| crystal | space group | case | functional | remark | result |
|---|---|---|---|---|---|
| tetragonal Ru6WTa | P4/mmm | - | PBEsol | - | N(E) within ~0.4 eV of EF 1.008 states/eV per atom |
| Zr4TiAl3 | Fmmm | - | MACE-MPA-0 (machine-learned potential) | doubtful: the cell and its end members may not have kept one structure | mixing energy relative to Ti5Al3 and Zr5Al3 in the Fmmm structure -15.18 meV atom⁻¹ |
| monoclinic RhMnCl6 | C2 | ultrathin sheet, 1L nanosheet | LDA | - | max. atomic spin moment ms 3.547 Bohr magnetons |
| rhombohedral AlTi5HfC3 | R3m | Zr_Hf center, 1 out of 4 | TASK | - | N(E) within ~0.4 eV of EF 0.417 states/eV per atom |
| cubic Al3MnBa | Pm-3m | Ca_Ba center, 1 out of 8 | HSE06 | - | N(E) within ~0.4 eV of EF 0.244 states/eV per atom |
| AlGaS3 | - | ultrathin sheet | mTASK | - | valence band maximum below the vacuum level 7.14 eV |
| FeMn2Ge | - | film with its surfaces parallel to the (110) planes, approximately 8 Å thick, with Re on the outermost Mn sites | PBEsol+DMFT | - | max. long-lived d moment (PM state) 2.547 Bohr magnetons; largest instantaneous d-shell magnetic moment 2.933 Bohr magnetons |
| triclinic Zn2CuP2O8 | P-1 | - | vdW-DF-C09 | - | magnetic moment per atom 0.08 Bohr magnetons per atom |
| L12 AlPt3 | - | - | WC | - | N(E) within ~0.4 eV of EF 0.588 states/eV per atom |
| Ag3PTe4 | Pmn21 | (100) surface, 8.7 Å film | HSE06 | - | calculated bandgap energy 1.61 eV |
| trigonal Al8Sc3La | P3m1 | v_Sc⁰ center (next to 12 Al, 1 La and 3 Sc), 36-site supercell | HSE06 | - | N(E) within ~0.4 eV of EF 0.463 states/eV per atom |
| (110) CsCl-type USb surface | - | t_film = 15.6 Å | LDA | - | magnetic moment per atom 1.33 Bohr magnetons per atom |